DFT results

Crystal & System & Method & Remark & Result \\
\hline
hydroxylated cubic bixbyite In2O3(111) with 3.4 bridging OH groups per nm² & reaction O-H* + In(EtCp) → O-In* + EtCpH (first ligand exchange), slab model with a 1.78 nm² lateral cell & HSE06-D3(BJ)//r2SCAN+rVV10 & not checked against measurements; a bond of the adsorbed molecule has already changed; its electronic state is in doubt & binding energy before reaction (negative if bound) -1.42 eV \\
hydrogen-terminated 4H-SiC (0001) with bilayer-height steps & reaction AlCH3(g) + H* → AlH(CH3)* (insertion in a surface bond) at a surface C atom at a step's edge, slab model with a 2.62 nm² lateral cell & HSE06-D3(BJ)//r2SCAN+rVV10 & not checked against measurements & binding energy before reaction (negative if bound) -0.48 eV; energy of reaction, from isolated reactants to product -1.47 eV \\
H-terminated Ge(100)-(2×1) (one H per dimer atom) & etch step (*Ge)2(*GeH)Ge• + CH3F(g) → (*Ge)2(*GeH)GeF + CH3(g) (the dangling bond taking F from CH3F), simulation box with 1.28 nm² in-plane area & rev-vdW-DF2//r2SCAN+rVV10 & not checked against measurements & binding energy of the reactant to the surface (negative if bound) -0.20 eV; ΣE(isolated products) − ΣE(isolated reactants) 0.21 eV; energy of the adsorbed products relative to the separated reactants 0.04 eV; energy required to desorb the volatile reaction product 0.17 eV \\
α-cristobalite SiO2(101) with 4.9 single silanols per nm² & reaction O-SiH2I* + OH → O-SiHI* + H2O (hydrogen abstraction by a radical; following O-H* + SiH2I2 → O-SiH2I* + HI; the grafted Si is bonded to one O of the surface), 1.63 nm² cell & RPBE//r2SCAN+rVV10 & not checked against measurements; no other adsorption site was searched & initial-state adsorption energy ΔE_ads (negative if energetically favourable) -0.20 eV \\
β-Si3N4(0001) (NH2: 6.0 nm⁻², NH: 6.0 nm⁻²) & etch step (*N)2(*NH)SiF + HF(g) → (*N)2SiF2···*NH2 (HF adding across the Si-N back bond (to *NH); biaxially strained by +2%), simulation box with 1.56 nm² in-plane area & HSE06-D3(BJ)//r2SCAN+rVV10 with a ωB97M-V cluster correction & not checked against measurements & binding energy of the reactant to the surface (negative if bound) -0.74 eV \\
Si(110) capped by a monolayer of F, one on each topmost Si & etch step (*Si)SiF3 + Br(g) → *Si• + SiBrF3(g) (Br• breaking the last Si-Si back bond; once the site has reacted with 2 F2), periodic surface cell, 1.25 nm² in area & HSE06-D3(BJ)//r2SCAN+rVV10 with a ωB97M-V cluster correction & not checked against measurements; without the halogen atom's spin-orbit coupling & initial-state adsorption energy E_ads (negative values indicate binding) -0.16 eV \\
adsorbate-free InP(110) & reaction NH3 → NH2* + H* (dissociative adsorption), slab model with a 1.47 nm² lateral cell & r2SCAN+rVV10 & not checked against measurements & binding energy before reaction (negative if bound) -1.27 eV; energy of reaction, from isolated reactants to product 0.50 eV; energy of the product at the best site found, relative to the separated reactants -0.17 eV \\
otherwise chlorine-terminated Si(001)-2×1 surface & reaction SnCl2(g) → SnCl2* (addition to dangling bonds; the Sn atom bridges the two sites) at the two atoms of one dimer (bare Ge and bare Ge), simulation box cross-sectional area: 2.36 nm2 & HSE06-D3(BJ)//r2SCAN+rVV10 with a ωB97M-V cluster correction & not checked against measurements; one of the step's bonds has already formed & initial-state adsorption energy ΔE_ads (negative if energetically favourable) -0.88 eV \\